Calculations on cubic SrF2 [Fm-3m] with GW (G0W0@PBE) yield a theoretical minimum direct band gap of 10.37 eV.
With PBE+D4, we obtain for InGaS2 [P-6m2] a theoretical minimum direct band gap of 0.902 eV.